{"formula": "0.5 ML O(3-fold hollow)/Mo(110)-(2×1)", "case": "S atom (in F3S; bonded to 3 F, and to O of the surface) of reacted SF6 (split into F3S (on O) and 3 × F (on Mo)), coverage 0.89 per nm²", "xc": "r2SCAN ΔSCF on r2SCAN+rVV10 geometries", "remark": "its lab check passed, but had no case like this; other products may be lower", "S 2p3/2 core-level binding energy (CLBE, Fermi-level reference, aligned to one measured peak) [eV]": 168.21}
{"formula": "clean (010)-oriented NiSi surface (Pnma convention, b shorter than a and c)", "case": "S atom (in SH; bonded to H, and to Si of the surface) of reacted H2S (split into SH (on Si) and H (on Si)), coverage 0.89 per nm²", "xc": "RPBE ΔSCF on r2SCAN+rVV10 geometries", "remark": "its lab check passed, but had no case like this; the thin slab distorts; the surface is metastable, as it has a lower form; other products may be lower", "S 2p3/2 core-level binding energy (CLBE, Fermi-level reference, aligned to one measured peak) [eV]": 162.09}
{"formula": "clean m-HfO2(001)", "case": "S atom (bonded to H and C, and to Hf of the surface; donating an H bond to O) of intact adsorbed EtSH, coverage 0.95 per nm²", "xc": "HSE06 ΔSCF on r2SCAN+rVV10 geometries", "remark": "its lab check passed, but had no case like this; the surface is metastable, as it has a lower form; at best metastable, as a reacted form is lower", "sulfur 2p3/2 ionisation energy referred to the adsorbate-free surface's vacuum level after calibration against a single measured line [eV]": 169.20}
{"formula": "(0001) face of ruthenium with 25% of its hcp hollows filled by oxygen in a 2×2 superstructure", "case": "S atom (bonded to 3 O and C) of intact adsorbed MeSO3H, coverage 0.99 per nm²", "xc": "RPBE ΔSCF on r2SCAN+rVV10 geometries", "remark": "its lab check passed, but had no case like this; at best metastable, as a reacted form is lower", "S 2p3/2 core-level binding energy (CLBE, Fermi-level reference, aligned to one measured peak) [eV]": 168.16}
{"formula": "bare, unpassivated (100) TiN", "case": "S atom (bonded to H and C, and to Ti of the surface) of intact adsorbed EtSH, coverage 0.86 per nm²", "xc": "RPBE ΔSCF on r2SCAN+rVV10 geometries", "remark": "its lab check passed, but had no case like this", "S 2p3/2 core-level binding energy (CLBE, Fermi-level reference, aligned to one measured peak) [eV]": 164.24}
{"formula": "α-cristobalite SiO2(101) with 4.9 single silanols per nm²", "case": "S atom (in C12H15HfS; bonded to H and Hf; accepting 2 H bonds from O) of the adsorbed product of the step O-Hf(MeCp)2(OMe)* + H2S → O-Hf(MeCp)2(SH)* + MeOH (earlier: Hf(MeCp)2Me(OMe) binds at O-H and loses Me as CH4), coverage 0.61 per nm²", "xc": "r2SCAN ΔSCF on r2SCAN+rVV10 geometries", "remark": "its lab check passed, but had no case like this; the product may have lower forms", "sulfur 2p3/2 ionisation energy referred to the adsorbate-free surface's vacuum level after calibration against a single measured line [eV]": 167.87}
{"formula": "Ir(111), with a quarter layer of O in fcc hollows (2×2)", "case": "S atom (bonded to H and C, and to Ir of the surface; donating an H bond to O) of intact adsorbed BuSH, coverage 0.98 per nm²", "xc": "RPBE ΔSCF on r2SCAN+rVV10 geometries", "remark": "its lab check passed, but had no case like this", "S 2p3/2 core-level binding energy (CLBE, Fermi-level reference, aligned to one measured peak) [eV]": 163.39}
{"formula": "clean Si-Co-Si trilayer-terminated CoSi2(111)", "case": "S atom (bonded to H and C, and to Co of the surface) of intact adsorbed MeSH, coverage 0.91 per nm²", "xc": "r2SCAN ΔSCF on r2SCAN+rVV10 geometries", "remark": "its lab check passed, but had no case like this", "S 2p3/2 core-level binding energy (CLBE, Fermi-level reference, aligned to one measured peak) [eV]": 163.68}